Computed values

ScCo4Sn6 (space group I-42m)
functional: r2SCAN meta-GGA
local magnetic moment on Sc: 0.12 μ_B
local magnetic moment on Co: 0.38 μ_B